crystal  space group  method  result
Cr5Al2C3  R-3m, No. 166  derived from r2SCAN and from the RPA on formation and cohesion (on r2SCAN's orbitals)  excess of the RPA's formation energy over the functional's -0.025 eV per atom
V2GaC MAX phase  -  r²SCAN  energy of formation -0.59 eV/atom